Compound	Symmetry	Case	Functional	Remark	Result
trigonal ordered Cd0.75Hg0.25S0.75Se0.25	P3m1, no. 156	neutral Se_{i} defect, supercell size: 32 atoms	HSE06@PBE	-	computed maximum gap around the Fermi energy 1.001 eV; computed HOMO-LUMO gap 1.001 eV
Ca2SnGe2	P4/mbm	neutral Sn-on-Ca antisite, 30-atom cell, from the pure elements	SevenNet-l3i5 (machine-learned potential)	-	E_form 1.84 eV
Cs4Sn3PbF12	Im-3m	-	DFT-PBE	-	hole effective mass (harmonic mean over directions) 0.234 mₑ
CsTlTiF6	P3m1	-	DFT-PBEsol	-	V/N 17.7 Å³/atom
NaO3Cl	P21/m	(001) surface, 18.7 Å film	DFT-PBEsol	-	average nearest-neighbor distance ⟨d_NN⟩ 1.696 angstrom; distance between the top and bottom atomic planes of the slab 17.69 angstrom; shortest interatomic distance d_min 1.480 angstrom
In4AlP5	R3m	-	PET-OMat-S (machine-learned potential)	-	stiffness matrix element C44 29.51 GPa; Poisson's ratio (Hill) 0.272; calculated Vickers hardness (empirical relation) 5.049 GPa
orthorhombic Mo3ReS8	Pmm2, no. 25	neutral V_{Mo} defect (site 2 of 3), pure-element reservoirs, 24-atom supercell	r²SCAN+D3(BJ)-ATM	-	E_form 4.93 eV
monoclinic BiTaS4	Cm, no. 8	ultrathin sheet, 3L	DFT-PBE	doubtful: the cells may differ in a second way, such as a distortion that only some of them made, so their differences needn't come from the stated change	work function 6.11 eV